At the r²SCAN+rVV10 level, CuGaCr4Te8 (F-43m) shows a normalized first moment of the occupied Cr 3d projected density of states about EF of -2.46 eV, an occupation n_5s per Te atom of 1.7, a normalized first moment of the occupied Te 5s projected density of states about EF of -11.56 eV, an occupation n_5p per Te atom of 4.5 and a normalized first moment of the occupied Te 5p projected density of states about EF of -3.14 eV.